Simulation summary

compound, system, method, configuration-coordinate difference ΔQ between the q = +2 and q = +1 equilibrium geometries [amu^½ Å], maximum displacement of any atom between the q = +2 and q = +1 geometries [Å]
zinc blende ZnTe, "Ge dopant on a Zn site (Ge_Zn), net spin 0 μB at charge +2 and 1 μB at charge +1", DD-r2SCAN, 3.30, 0.12